Calculations on CO on Ru(10-15) in the presence of 8.9 nm⁻² of preadsorbed CO (supercell area of 1.35 nm²) with rev-vdW-DF2 (remark: the layer rearranges into a higher form than its reference, and a lower one may exist; the search may have missed a lower arrangement of the layer) yield a Bader net charge Q_ads of -0.74 e, a ΔΦ (after minus before adsorption) of -0.10 eV and a wavenumber of the stiffest harmonic adsorbate mode of 1203 cm-1.